Compound; Space group; Case; Functional; Remark; Result; measured
hexagonal Zr4AlGe; P-6m2, #187; -; PET-OMAD-S (machine-learned potential); -; "Voigt–Reuss–Hill shear modulus 55.36 GPa; modulus of elasticity (Hill average) 141.6 GPa; C11 186.0 GPa; C12 94.30 GPa; C13 46.78 GPa; C33 214.0 GPa"; -
hexagonal NbPbS2; P6_3/mmc, #194; -; r²SCAN; -; "density 6.877 g/cm³; mean nearest-neighbor separation 2.590 Å; a 3.379 Å; unit cell dimension c 17.79 Å; mean Nb-site bond distance (CN = 6) 2.482 Å"; -
rock-salt GaAs; -; at the lattice parameters of AlAs; MACE-MPA-0 (machine-learned potential); -; bulk modulus 97 GPa; unstrained GaAs (F-43m): bulk modulus 75.5 GPa
Pb3ZrTi2O9; Pm; -; PBEsol; doubtful; conduction-band effective mass 0.99 m₀; -